Computed values

TiP (No. 194) by PBEsol → B_0 151 GPa
Lu4Sc9Si2S11 (No. 2) by r2SCAN → B_0 97 GPa
MgGe2Te2 (No. 164) by r2SCAN+rVV10 → B_0 49 GPa
TbNiAl4Ge2 (R-3m) by r2SCAN → B_0 95 GPa
Ca2AgO3 (P-1) by r2SCAN → B_0 99 GPa
TiFeIrGa (F-43m) by r2SCAN → B_0 201 GPa
InSbSe (No. 156) by r2SCAN+rVV10 → B_0 25 GPa
chalcopyrite BeSnP2 by r2SCAN+rVV10 → B_0 81 GPa